Computed values

substitutional Si at the Ni site of the Σ5 (210)[001] symmetric tilt grain boundary in CsCl-type NiAl, one segregated atom for every 0.73 nm² of boundary by DFT (r2SCAN) (remark: not checked against measurements) => energy of the solute at its most stable segregation site minus that on a substitutional site in bulk NiAl -1.37 eV